r2SCAN meta-GGA predicts that Sr3AuZn (Pmmn) has a resistivity times mean free path along worst axis of 26.9 ×10⁻¹⁶ Ω m².
r2SCAN+rVV10 predicts that Co<sub>2</sub>Ba<sub>4</sub>Se<sub>4</sub>I<sub>5</sub> (I4/m, No. 87) has an other spins edge below the valence band top of 0.18 eV and an other spins edge above the conduction band bottom of 0.52 eV.
r2SCAN meta-GGA gives Ga<sub>2</sub>Au<sub>4</sub>La<sub>3</sub> (C2/m, No. 12) an absorption of a small sphere in water (400 to 700 nm) of 25 μm²/μm³ and an absorption of a small sphere in water (700 to 1350 nm) of 5.4 μm²/μm³.
r2SCAN meta-GGA predicts that AuCuRhSc (Pmmm, No. 47) has a states at the Fermi level per eV per atom of its element (Sc 3d) of 0.096, a states at the Fermi level per eV per atom of its element (Rh 4d) of 0.045, a states at the Fermi level per eV per atom of its element (Cu 3d) of 0.041 and a states at the Fermi level per eV per atom of its element (Au 5d) of 0.020.
r2SCAN+rVV10 predicts that ZnC<sub>2</sub>H<sub>6</sub> (P2<sub>1</sub>/c, No. 14) has a distance to the next valence band of 0.00 eV.
r2SCAN shifted to the HSE06 gap predicts that NpLi<sub>5</sub>Se<sub>5</sub> (C2/m, No. 12) has a refractive index at 589 nm (nearly perpendicular to the ab plane) of 2.62, a refractive index at 589 nm (along b) of 2.66 and a refractive index at 589 nm (at 4° from a) of 2.69.
r2SCAN+U gives WTl<sub>2</sub>F<sub>7</sub> (Cc, No. 9) a net magnetic moment of 0.10 μB per atom.
r2SCAN meta-GGA predicts that CoPdSb2 (P-3m1) has a nearest neighbours (Co–Sb) of 2.58 Å and a nearest neighbours (Co–Pd) of 2.70 Å.